Simulation summary

r2SCAN+rVV10 run on bare wurtzite ZnO(10-10) surface, Cl atom (in Cl2Ti; bonded to Ti, and to Zn of the surface) of the adsorbed product of the step TiCl3* → TiCl2* + Cl* (earlier: TiCl4 dissociates at its bond to Cl), adsorbate coverage of 0.75 per nm² (remark: the product may have lower forms) finished: bond length d(Cl-Ti) = 2.48 Å, adsorbate–substrate bond distance d(Cl–Zn) = 2.34 Å, vertical offset Δz from the highest non-H atom of the pre-adsorption surface = 1.8 Å
r2SCAN+rVV10 run on clean (100)-oriented TiN surface, Cl atom (bonded to Ti of the surface; one of 2 alike) of reacted WCl6 (split into Cl4W (on N and Ti) and 2 × Cl (on Ti)), adsorbate coverage of 0.86 per nm² (remark: other products may be lower) finished: adsorbate–substrate bond distance d(Cl–Ti) = 2.30 Å, vertical offset Δz from the highest non-H atom of the pre-adsorption surface = 2.4 Å